{"formula": "SnMoS₄", "sg": "#187", "case": "neutral Sn self-interstitial (Snᵢ), 24-atom cell", "xc": "DFT (PBE)", "remark": "doubtful", "total spin magnetic moment of the cell [μ_B]": 0.002}
{"formula": "SiSSe", "sg": "#156", "case": "two-dimensional structure, 1 layer", "xc": "HSE03", "remark": "doubtful", "ionisation energy [eV]": 5.98}
{"formula": "Ga4Al4P3N5", "sg": "I-42m", "xc": "DFT-LDA", "remark": "doubtful", "density of states N(E) averaged over approximately EF ± 0.4 eV [states/eV per atom]": 0.044}
{"formula": "K₂PdCl₆ (potassium hexachloropalladate(IV))", "sg": "#225", "case": "O replacing Cl (O_Cl), 1 in 24", "xc": "r2SCAN meta-GGA", "remark": "doubtful", "total spin magnetic moment of the cell [μ_B]": 1, "maximum atom-resolved spin moment [μ_B]": 0.732}
{"formula": "AlVC2", "sg": "R3m", "case": "(11-20) surface, 6.5 Å film", "xc": "DFT-LDA", "ionisation energy [eV]": 4.69}
{"formula": "sellaite (magnesium fluoride)", "case": "S replacing F (S_F), 1 in 16", "xc": "PBE0@PBE", "remark": "doubtful", "calculated largest energy gap near the Fermi level [eV]": 3.315, "experiment": "undoped MgF2 (P42/mnm): optical gap = 11.8 eV (single crystal, approximate one-photon absorption edge)"}
{"formula": "MgZnO₂", "sg": "#156", "case": "(112̄0)-oriented surface, 9.8 Å film", "xc": "HSE06@PBE", "ionisation energy [eV]": 7.17}
{"formula": "NaLi3InVO6", "sg": "P1", "xc": "DFT (PBEsol)", "formation enthalpy [eV atom⁻¹]": -2.07}